First-principles data

1. TiTa2Nb2N5 (100) surface (No. 12), slab thickness = 10.4 Å: MACE-MPA-0 (machine-learned potential) specific surface energy 1.3 J/m^2
2. ScAlN2 (110) surface (No. 123), slab thickness = 8.6 Å: PBEsol calculated electronic band gap 1.3 eV
3. Sb4Se3Te3 (No. 6): PBE+D3(BJ) volume 29 Å³/atom
4. TiW4 (0001) surface (No. 166), slab thickness = 13.8 Å: PBE mean nearest-neighbour (NN) spacing 2.649 Å, distance between the top and bottom atomic planes of the slab 12.33 Å, minimum atomic pair distance r_min 2.509 Å
5. NaInRe2O8 (No. 82): PBEsol cell length a 5.590 Å, length of lattice vector c 12.02 Å
6. Pt5NiGe3Si (No. 38), substitutional antimony on the germanium site (SbGe) (7-fold site), sublattice concentration 1/9: PBE (remark: doubtful: it includes the strain energy of another functional's geometry) ΔE_sub 0.9 eV
7. alpha-lead fluoride (010) surface (No. 62), slab thickness = 5.8 Å: LAK conduction band minimum below the vacuum level 1.5 eV
8. chalcopyrite NaPN2 (I-42d), (110) surface, 7.0 Å film: PBEsol calculated electronic band gap 2.9 eV